First-principles data

rev-vdW-DF2//r2SCAN+rVV10 predicts that the reaction N-Zr(C5H5)(NMe2)2* + NH3 → N-Zr(C5H5)(NH2)(NMe2)* + HNMe2 (co-reactant's ligand exchange; following N-H* + ZrCp(NMe2)3 → N-Zr(C5H5)(NMe2)2* + HNMe2; the grafted Zr is bonded to one NH of the surface) on β-Si3N4(0001) with 6.0 NH2 and 6.0 NH per nm² (1.50 nm² cell) (remark: not checked against measurements) has an adsorption energy before reaction (negative if bound) of -0.30 eV, a reaction energy (from the separated reactants to the separated products) of 0.14 eV, a reaction energy (from the separated reactants to the separated products, at the best site found) of -0.10 eV, a reaction energy (from the separated reactants to the adsorbed products, before desorption) of 0.10 eV and a desorption energy of the gaseous product of 0.04 eV.
r2SCAN+rVV10 predicts that the etch step H2O2(g) → OH (on its neighbour Si) + OH (on the site's own Si), with the surface's Si-Si (the named bond) parted, which frees SiF3(OH) (the first reaction of H2O2 near the Si-Si back bond of (*Si)SiF3; once the site has reacted with 2 HF) on Si(111) terminated with one H per outermost Si atom (A = 1.15 nm² per surface cell) (remark: not checked against measurements) has an adsorption energy before reaction (negative if bound) of -0.31 eV and a reaction energy (from the separated reactants to the product) of -5.67 eV.
RPBE//r2SCAN+rVV10 gives the reaction O-H* + SiH2(NHtBu)2 → O-SiH(NHtBu)2* + H2 (first ligand exchange) on a-SiO2 slab with a surface OH concentration of 4.1 per nm² (lateral cell size 1.45 nm²) (remark: not checked against measurements; one patch of a glass that a learned potential made) an adsorption energy before reaction (negative if bound) of 0.17 eV, a reaction energy (from the separated reactants to the separated products) of -0.65 eV, a reaction energy (from the separated reactants to the separated products, at the best site found) of -0.84 eV, a reaction energy (from the separated reactants to the adsorbed products, before desorption) of -0.61 eV and a desorption energy of the gaseous product of -0.04 eV.
HSE06-D3(BJ)//r2SCAN+rVV10 predicts that the reaction GeH4(g) → GeH3* + H* (dissociative adsorption) at the two atoms of one dimer (bare Ge and bare Ge) on clean Ge(001)-2×1 at an in-plane strain of +1.5% (lateral cell area of 2.64 nm²) (remark: not checked against measurements) has an adsorption energy before reaction (negative if bound) of -0.50 eV and a reaction energy (from the separated reactants to the product) of -1.74 eV.
r2SCAN+rVV10 predicts that the reaction SiH4(g) + Cl* → H* + SiH3Cl(g) (exchange with a surface group; the two bonds swap partners) at a surface Si atom on chlorine-covered silicon (001)-2×1 surface with a single subsurface phosphorus atom immediately under the reacting site (lateral cell area of 2.36 nm²) (remark: not checked against measurements) has an adsorption energy before reaction (negative if bound) of -0.13 eV, a reaction energy (from the separated reactants to the separated products) of 0.00 eV and a reaction energy (from the separated reactants to the adsorbed products, before desorption) of 0.20 eV.
r2SCAN+rVV10 gives the reaction Al(CH3)3(g) + H* → Al(CH3)2* + CH4(g) (exchange with a surface group; the molecule's C atom bonds to the surface group's H atom, and the rest of the molecule stays on the surface) at a surface P atom on H-covered, 2×2-reconstructed In0.5Ga0.5P(001) surface (one H per dimer, 1.28 nm² cell) (remark: not checked against measurements; one random arrangement of the alloy) an adsorption energy before reaction (negative if bound) of -1.15 eV, a reaction energy (from the separated reactants to the separated products) of -0.94 eV, a reaction energy (from the separated reactants to the adsorbed products, before desorption) of -1.21 eV and a desorption energy of the gaseous product of 0.27 eV.
r2SCAN+rVV10 gives the reaction N-H* + GaMe3 → N-GaMe2* + CH4 (first ligand exchange) on GaN(10-10), with one NH2 on each top Ga and one H on each top N (0.99 nm² cell) (remark: not checked against measurements) an adsorption energy before reaction (negative if bound) of -1.18 eV, a reaction energy (from the separated reactants to the separated products) of -1.36 eV, a reaction energy (from the separated reactants to the separated products, at the best site found) of -1.82 eV, a reaction energy (from the separated reactants to the adsorbed products, before desorption) of -1.56 eV and a desorption energy of the gaseous product of 0.20 eV.
rev-vdW-DF2//r2SCAN+rVV10 gives the etch step HBr(g) → Br (on 2 Ni and 1 Si) + H (on 1 Si) (HBr breaking its H-Br bond) on bare NiSi(010), in the setting Pnma, whose b is the shortest axis (1.13 nm² cell) (remark: not checked against measurements; the surface is metastable, as it has a lower form) an adsorption energy before reaction (negative if bound) of -0.30 eV and a reaction energy (from the separated reactants to the product) of -1.75 eV.